- BZrN2Cl (I-4m2): DFT-LDA total (electronic + ionic) dielectric constant 17.9
- GeBiInS4 (I-4m2), P = 2 GPa: DFT (PBE) lattice parameter a 5.502 Å, c 10.68 Å, calculated density 5.390 g cm⁻³, mean nearest-neighbour (NN) spacing 2.597 Å, mean first-shell distance at the S site 2.714 Å
- PbSi5N8 (Pm): DFT (PBEsol) calculated density 4.783 g cm⁻³, mean nearest-neighbour (NN) spacing 1.764 Å, lattice parameter a 7.666 Å, b lattice parameter 2.998 Å, c 7.877 Å, angle β between the conventional lattice vectors a and c 118.2 degrees
- SnGe2SiO8 (P2/m), under biaxial strain of +1% in the (001) plane: HSE06@PBE calculated smallest valence-to-conduction band gap at the same k-point 3.454 eV
- Mo3VS7Se (Cm): PBE+D3(BJ) d_min(Se–first shell) 2.469 Å, first-shell Se bond distance (max.) 2.515 Å
- alpha-NaAlO2: HSE06@PBE calculated smallest valence-to-conduction band gap at the same k-point 6.460 eV
- ordered Sc0.5In0.5N (R-3m), ε = +1.5% along [0001], all other strain components zero: PBEsol0 calculated smallest valence-to-conduction band gap at the same k-point 3.921 eV
- CuPt-type In0.5Al0.5P, under biaxial strain of -4.5% in the (0001) plane: GFN1-xTB (tight binding) atomic volume 22.4 A^3/atom